1. reaction of adsorbed TiF₄ with adsorbed H to give adsorbed TiF₃ and adsorbed HF on Al-terminated γ-TiAl(110): rev-vdW-DF2 d(Ti–F) at the transition state for the bond being cleaved 3.66 Å, r(F···H) of the newly forming bond in the transition structure 1.07 Å, ν_imag of the transition state (magnitude, slab frozen) 173 cm-1, q_ads(TS), net Bader charge -1.85 e, ΔZPE‡ (forward) -0.06 eV
2. formation of Al(CH₃CH(CH₂)CH₃)2F* and TiF₃* from Al(CH₃CH(CH₂)CH₃)2* and TiF₄* on the Al termination of Al₃Ti(110): rev-vdW-DF2 (remark: the barrier may be too low, as DFT didn't follow the whole path) d(Ti–F) at the transition state for the bond being cleaved 2.58 Å, r(Al···F) of the newly forming bond in the transition structure 1.94 Å, ν_imag of the transition state (magnitude, slab frozen) 11 cm-1, q_ads(TS), net Bader charge -1.42 e, ΔZPE‡ (forward) -0.03 eV
3. TiNF₃* + H* → TiNF₂* + HF* step on the (100) surface of TiN with mixed N/Ti termination: rev-vdW-DF2 (remark: freeing the products takes more than this barrier; a reactant or product has no intact minimum) d(Ti–F) at the transition state for the bond being cleaved 3.58 Å, r(F···H) of the newly forming bond in the transition structure 0.99 Å, ν_imag of the transition state (magnitude, slab frozen) 68 cm-1, q_ads(TS), net Bader charge -0.88 e, ΔZPE‡ (forward) 0.08 eV
4. elementary step TiF* → Ti* + F* on C49-TiSi₂(021) with Si termination (cell axes a < c < b): rev-vdW-DF2 d(Ti–F) at the transition state for the bond being cleaved 2.92 Å, ν_imag of the transition state (magnitude, slab frozen) 81 cm-1, q_ads(TS), net Bader charge 0.10 e, ΔZPE‡ (forward) -0.01 eV